* hydroxylated α-cristobalite SiO₂(101) (single silanols, 4.9 OH/nm²), O atom (in C4H12NOSi; bonded to H and Si; accepting an H bond from O, donating an H bond to O) of the adsorbed product of the step O-SiH2(NHtBu)* + OH → O-SiH(NHtBu)(OH)* + H (earlier: SiH2(NHtBu)2 binds at O-H and loses NHtBu as tBuNH2), adsorbed at a surface density of 0.61 × 10¹⁴ per cm²: HSE06 ΔSCF on r2SCAN+rVV10 geometries (remark: its lab check passed, but had no case like this; the product may have lower forms) E_B(O 1s) (adsorbate-free surface E_vac = 0, calibrated to one experimental line) 538.01 eV, XPS chemical shift of O 1s from the substrate component 0.06 eV